Calculated properties

r2SCAN + harmonic transition-state theory run on TaN [P-62m], Ar hopping between interstitial positions, along [001] (fastest), Ar displacing N from its site, under 1 bar of argon, dilute solution, no compound assumed (remark: not checked against measurements; the small cell strains the interstitial, raising its energy; the small cell strains the saddle, raising its energy; one saddle of the network is mostly a move of host atoms, with an assumed prefactor; a lower path may have been missed) finished: log₁₀ of the permeability Φ (atoms m⁻¹ s⁻¹) at 100 °C = -209.5, log₁₀ of the permeability Φ (atoms m⁻¹ s⁻¹) at 400 °C = -109.2, log₁₀ of the permeability Φ (atoms m⁻¹ s⁻¹) at 800 °C = -62.6
PBEsol + harmonic transition-state theory on rescaled r2SCAN geometries and vibrations run on RhSi [Pnma], Br migration by the interstitial mechanism, at rest Br takes a site of Si and pushes that atom out, in the fastest direction, along [010], under 1 bar of Br2, as if the solution stayed dilute and no compound formed (remark: not checked against measurements; the lowest interstitial has a host atom off its site, which may take a high barrier to reach; the small cell strains the interstitial, raising its energy; the small cell strains the saddle, raising its energy; a lower path may have been missed) finished: log₁₀ of the permeability Φ (atoms m⁻¹ s⁻¹) at 100 °C = -84.5, log₁₀ of the permeability Φ (atoms m⁻¹ s⁻¹) at 400 °C = -39.1, log₁₀ of the permeability Φ (atoms m⁻¹ s⁻¹) at 800 °C = -18.0
r2SCAN+rVV10 + harmonic transition-state theory on rescaled r2SCAN geometries and vibrations run on WC [P-6m2], O hopping between interstitial positions, fast-diffusion direction, little anisotropy, H2O/H2 atmosphere at 1 bar per gas, dilute-limit model excluding compound formation (remark: not checked against measurements; a lower path may have been missed) finished: log₁₀ of the permeability Φ (atoms m⁻¹ s⁻¹) at 100 °C = -75.7, log₁₀ of the permeability Φ (atoms m⁻¹ s⁻¹) at 400 °C = -32.7, log₁₀ of the permeability Φ (atoms m⁻¹ s⁻¹) at 800 °C = -12.6
r2SCAN+rVV10 + harmonic transition-state theory on rescaled r2SCAN geometries and vibrations run on Ni3Al [Pm-3m], S migration by the interstitial mechanism, under 1 bar of S2, as if the solution stayed dilute and no compound formed (remark: not checked against measurements; run without spin, though r2SCAN would give the crystal moments) finished: log₁₀ of the permeability Φ (atoms m⁻¹ s⁻¹) at 100 °C = -13.9, log₁₀ of the permeability Φ (atoms m⁻¹ s⁻¹) at 400 °C = 0.3, log₁₀ of the permeability Φ (atoms m⁻¹ s⁻¹) at 800 °C = 6.9
RPBE + harmonic transition-state theory on rescaled r2SCAN geometries and vibrations run on Ta [P42/mnm], C hopping between interstitial positions, fast-diffusion direction, little anisotropy, CH4/H2 atmosphere at 1 bar per gas, dilute-limit model excluding compound formation (remark: the same calculation in r2SCAN missed its lab check on diffusivities; beyond the dilute limit, so only a formal value) finished: log₁₀ of the permeability Φ (atoms m⁻¹ s⁻¹) at 100 °C = 10.2, log₁₀ of the permeability Φ (atoms m⁻¹ s⁻¹) at 400 °C = 18.0, log₁₀ of the permeability Φ (atoms m⁻¹ s⁻¹) at 800 °C = 21.8